Simulation summary

Compound; Symmetry; Functional; Result
S2Sr3Te; Immm, no. 71; r2SCAN+rVV10; bulk modulus B_0 46 GPa
Ag2I6Rb2Sr; C2/m, no. 12; r2SCAN+rVV10; cell volume per atom 43.5 Å³ per atom
As2Au2Cs3Rb; Pm, no. 6; r2SCAN+rVV10; "calculated minimum vertical gap between the valence and conduction bands 1.13 eV; calculated SOC-corrected band gap 0.91 eV"
Cl6NpTl2; P2_1/c, no. 14; r2SCAN+U; "ΔE_hull 0.0 meV/atom; volumetric mass density 4.85 g/cm³"
Cu6As4S9; P1; r²SCAN; "stiffness matrix element C45 9.7 GPa; stiffness matrix element C46 -0.6 GPa; stiffness matrix element C56 -0.4 GPa"
FeS8V4; P6_3/mmc, no. 194; r²SCAN; "n(Fe 3d) per atom summed over filled states 6.4; occupied Fe 3d band center relative to the Fermi level -3.16 eV; n(V 3d) per atom summed over filled states 3.9; occupied V 3d band center relative to the Fermi level -2.58 eV; n(S 3p) per atom summed over filled states 4.5; occupied S 3p band center relative to the Fermi level -3.88 eV"
Cs3PaS8; I-42m, no. 121; r2SCAN+rVV10; "nearest-neighbour S–S distance 2.09 angstrom; shortest Pa–S bond length 2.68 angstrom; shortest Cs–S bond length 3.31 angstrom"
Ba5La3Se8; R-3m, no. 166; r2SCAN+rVV10; "reflectance dip wavelength 620 nm; dip reflectance 6 %"